Computed values

With RPBE, we obtain for Cl substituting for Cu at the (101)[010] symmetric tilt grain boundary in θ-CuAl2 (one solute atom per 0.92 nm²) (remark: not checked against measurements; a lower structure of the clean boundary exists; may depend strongly on the coverage; the solute relaxes over 1 Å off that site) a segregation energy from its most stable form, off the lattice sites beside an empty Cu site, in bulk CuAl2 (negative if bound) (most stable site) of -1.05 eV.